Calculated properties

compound & space group & theory & remark & result \\
\hline
BaCuGdSe3 & Cmcm, No. 63 & r2SCAN+rVV10 & - & bulk modulus divided by modulus of rigidity 1.90; longitudinal sound velocity 3.72 km s⁻¹; transverse acoustic velocity 2.07 km s⁻¹; average speed of sound 2.31 km s⁻¹; T_Debye 232 K; lower limit of lattice thermal conductivity 0.50 W/m-K \\
CaEu2O6Re & P21/c, No. 14 & DFT-r2SCAN & - & magnetic polarization J 1.30 T; Fermi-level spin polarization 100 % \\
NdO3V & P-1, No. 2 & DFT-HSE06 & 4f levels left out & calculated minimum direct band gap 2.79 eV \\
C2Na2O6Sr & R-3, No. 148 & DFT-r2SCAN & - & energy offset between the first and second valence bands 0.01 eV \\
Al6F21NaRb2 & C2, No. 5 & r2SCAN + spin-orbit coupling & - & spin splitting ΔE_VB 4 meV; magnitude of the conduction-band spin splitting 0.00 meV \\
Sr4CdF10 & I4/m & DFT-HSE06 & - & calculated band gap 7.53 eV \\
Al4GeS4 & Pa-3, No. 205 & DFT-r2SCAN & - & energy offset between the first and second valence bands 0.00 eV \\
CrMn2S6 & C2/m, No. 12 & r2SCAN+rVV10 & - & intraband plasma frequency 1.64 eV; root-mean-square Fermi velocity 2.52 ×10⁵ m/s; ρ_0λ product 49.2 ×10⁻¹⁶ Ω m²; minimum plasma frequency 1.17 eV; largest principal plasma frequency 2.19 eV; product of resistivity and electron mean free path along the most favourable axis 27.4 ×10⁻¹⁶ Ω m² \\